Computed values

Crystal & Symmetry & Case & Theory & Result \\
\hline
MgCd3Se3Te & Pmm2 & -1% biaxial strain in the (001) plane & PET-OMAD-S (machine-learned potential) & volume 22.9 A^3/atom \\
CoPt4 & I4/mmm & spins alternating (101) planes & r²SCAN & net magnetic moment μ 0.00 μB per atom \\
V6C3B & R3 & - & r²SCAN & formation energy per atom -0.54 eV/atom \\
rhombohedral Mo₂O₃ & No. 167 & +2% uniaxial strain along [11-20], other dimensions held & PBEsol & density of states within about 0.2 eV of the Fermi energy 0.164 states/eV per atom; ΔE vs. the undeformed cell 5.007 meV/atom; applied uniaxial stress (σ > 0 for tension) 8.122 GPa \\